DFT-HSE06 gives trigonal KMoOsO6 (P-31m) (remark: doubtful: a missing or small moment may come from starting with too little spin, or none) a largest spin moment on one atom of 0.011 μB.